{"formula": "Ta2MoCrN4", "sg": "P-6m2", "case": "Sn atom occupying a Cr lattice site, 1 in every 4 substituted", "xc": "r2SCAN", "length of lattice vector a [angstrom]": 2.872, "c [angstrom]": 11.41, "⟨dNN⟩ (dopant site, 6-fold coordination) [angstrom]": 2.198, "volumetric strain based on volume per atom [%]": 2.977}